Computed values

formula; symmetry; system; measured; theory; result
hexagonal cadmium(II) selenide; -; (10-10)-oriented surface, 14.9 Å thick; bulk CdSe (hexagonal, P63mc): band gap = 1.7 eV; HSE06@PBE; calculated bandgap 1.83 eV
C1 Hf1 O1 Zr1; R3m; (11-20)-oriented surface, 9.7 Å thick; -; DFT (r2SCAN); DOS within ~0.2 eV of EF 0.357 states/eV per atom